Calculated properties

1. RuAl (Pm-3m), iron impurity atoms dissolved, Δμi ≤ 0 and vacancy E_f ≥ 0 as the only bounds on the rich limits, no limits from other compounds: optB86b-vdW on r2SCAN geometries (remark: the same calculation in r2SCAN missed its lab check; this route is in doubt) equilibrium activation energy Q for diffusion via Ru vacancies in the Ru-rich limit, measured from its lowest-energy site 4.39 eV, equilibrium activation energy for diffusion by the Al vacancy mechanism, relative to its most stable site (Ru-rich limit) 6.24 eV, equilibrium activation energy for diffusion by the Ru vacancy mechanism, relative to its most stable site (Al-rich limit) 2.64 eV, equilibrium activation energy Q for diffusion via Al vacancies in the Al-rich limit, measured from its lowest-energy site 9.51 eV